First-principles data

We ran r2SCAN+D4 on Al4Te5S [Cm] (remark: doubtful: it includes the strain energy of another functional's geometry) and found that its energy of mixing from Al2S3 and Al2Te3 in the I41md structure is -3.896 meV/atom.